r²SCAN run on Σ3 (112)[1-10] symmetric tilt grain boundary in rock-salt TiN finished: radius of the largest interstitial hole, to the nearest nucleus = 1.92 Å
HSE06 on r2SCAN geometries run on amorphous InGaZnO4 quenched at 270 K/ps, Ga atom (neighbours O at 1.84, 1.85, 1.85 and 1.90 Å; nearest metal Ga at 3.05 Å; 4.12 Å from the defect) at an O vacancy (charge +1; the missing O was bonded to 1 In, 1 Ga and 2 Zn; nearest metals Ga at 1.6 Å, Zn at 2.1 Å, In at 2.3 Å, Zn at 2.7 Å and Ga at 3.4 Å) (remark: not checked against measurements; a learned potential made the glass; the structure isn't a minimum in HSE06; this method's Ga and In couplings were 30 to 70% too small in two measured radicals; the isotropic part lacks core polarization; this form is never the stable one in HSE06) finished: isotropic ⁶⁹Ga hyperfine coupling = 58.3 MHz, principal ⁶⁹Ga hyperfine value (smallest in size) = 53.9 MHz, principal ⁶⁹Ga hyperfine value (middle in size) = 54.2 MHz, principal ⁶⁹Ga hyperfine value (largest in size) = 67.0 MHz